Computed values

Task: estimate the HSE06-D3(BJ)//r2SCAN+rVV10 result for the reaction SiH2Cl* → SiH2* + Cl* (decomposition of an adsorbed fragment; the group's Cl moves to a surface Si atom that is three or more bonds from its site, and its Si atom bonds to a surface Si atom that is two bonds from its site) at the two atoms of one dimer (Si-SiH2Cl and Si-Cl) on otherwise clean Si(001)-2×1 under −3.0% in-plane strain (2.22 nm² cell) (remark: r2SCAN+rVV10 missed its lab check on barriers; a state with two lone dangling bonds may have a lower, spin-polarized form).
Answer: forward reaction barrier, E$_a$,fwd 0.48 eV and reverse barrier 0.99 eV

Task: estimate the rev-vdW-DF2//r2SCAN+rVV10 result for the reaction H2 → H* + H* (dissociative adsorption) on bare α-Al2O3(0001) (1.37 nm² cell) (remark: r2SCAN+rVV10 missed its lab check on barriers).
Answer: forward reaction barrier from the adsorbed state 0.71 eV, apparent barrier referenced to separated reactants 0.53 eV and reverse barrier 0.96 eV

Task: estimate the optB88-vdW//r2SCAN+rVV10 result for the reaction O-H* + BuCN → O-(BuCN·H)* (BuCN = pentanenitrile) on SiOCH model surface of methylated a-SiO$_2$ (2.8 Si-CH$_3$/nm², 1.4 OH/nm²) (1.45 nm² cell) (remark: r2SCAN+rVV10 missed its lab check on barriers; one patch of a glass that a learned potential made; the slab may have a lower form).
Answer: transition-state energy relative to the adsorbed state 2.05 eV and transition-state energy referenced to the reactants at infinite separation 0.94 eV

Q: What does rev-vdW-DF2//r2SCAN+rVV10 give for the reaction NH2* + Si(nBu)(OH)3 → C4H11O3Si* + NH3 (Si(nBu)(OH)3 = butyltrihydroxysilane) on a-Si$_3$N$_4$ surface bearing 4.3 NH$_2$ groups and 4.3 NH groups per nm² (1.16 nm² cell) (remark: r2SCAN+rVV10 missed its lab check on barriers; its edge-sharing tetrahedra may be unusually reactive; one patch of a glass that a learned potential made; the slab has a lower form)?
A: The transition-state energy relative to the adsorbed state is 1.02 eV and the transition-state energy referenced to the reactants at infinite separation is -0.30 eV.

Task: estimate the rev-vdW-DF2//r2SCAN+rVV10 result for the reaction SiHCl(g) + H* → SiH2Cl* (insertion in a surface bond) at a surface Ge atom next to Ge on hydrogen-covered silicon (001) 2×1 surface (2.36 nm² cell) (remark: not checked against measurements; a lower path may exist).
Answer: forward reaction barrier from the adsorbed state 0.17 eV, apparent barrier referenced to separated reactants -0.71 eV and reverse barrier 1.69 eV

Q: What does ωB97M-V//r2SCAN+rVV10 with a CCSD(T) cluster correction give for the reaction CH3(g) + H* → CH4(g) (abstraction by a radical) at a surface Si atom on H-covered 4H-SiC(11-20) (1.07 nm² cell) (remark: r2SCAN+rVV10 missed its lab check on barriers)?
A: The forward reaction barrier from the adsorbed state is 0.37 eV, the apparent barrier referenced to separated reactants is 0.21 eV, the energy barrier of the reverse surface reaction, from adsorbed products is 1.10 eV and the overall reaction barrier, maximum energy rise from any state to a subsequent state, including product desorption is 0.37 eV.

Q: What does r2SCAN+rVV10 give for the reaction H* + H* → H2(g) (recombinative desorption) at two bonded surface atoms (Ga-H and N-H) on otherwise uncovered (10-10) surface of Al$_{0.5}$Ga$_{0.5}$N (1.27 nm² cell) (remark: this method missed its lab check on barriers; one random arrangement of the alloy)?
A: The forward reaction barrier, E$_a$,fwd is 2.44 eV and the energy barrier of the reverse surface reaction, from adsorbed products is 0.70 eV.

Q: What does optB88-vdW//r2SCAN+rVV10 give for the reaction [C4H9S]* + Hf(NMe2)4 → NMe2* + [C4H9S]Hf(NMe2)3 (Hf(NMe2)4 = tetrakis(dimethylamido)hafnium) at a full inhibitor layer of butanethiol (bound by BuSH → C4H9S* + ½ H2; 5.6 per nm²) on clean TiN(100) surface (1.78 nm² cell) (remark: not checked against measurements; from a constrained structure, not a true saddle; its electronic state is in doubt; the reference layer relaxed to a lower form)?
A: The transition-state energy relative to the adsorbed state is 7.11 eV.

Task: estimate the RPBE//r2SCAN+rVV10 result for the reaction Ga (adatom) + Si (top layer) → Ga (top layer) + Si (adatom) (an adatom's exchange into the top layer) on clean Si(001)-2x1 with its in-plane lattice constant changed by −3.0% (2.22 nm² cell) (remark: not checked against measurements; a bare dimer is flat rather than buckled in some state; a structure isn't fully relaxed).
Answer: forward reaction barrier, E$_a$,fwd 1.31 eV and reverse barrier 0.58 eV

Task: estimate the r2SCAN+rVV10 result for the reaction Al(iBu)3 → Al(iBu)2* + iBu* (Al(iBu)3 = triisobutylaluminium) on clean W(110) (1.48 nm² cell) (remark: this method missed its lab check on barriers).
Answer: transition-state energy relative to the adsorbed state 0.07 eV and transition-state energy referenced to the reactants at infinite separation -3.03 eV

Q: What does r2SCAN+rVV10 give for the etch step Br2(g) → Br (held as an anion, near the surface but with no covalent bond to it) + Br (on 3 Mo) (Br2 breaking its Br-Br bond) on monolayer MoS2, with one top S in 16 missing (1.40 nm² cell) (remark: not checked against measurements; no saddle was found)?
A: The E$_a$ from the start of the path is 0.00 eV.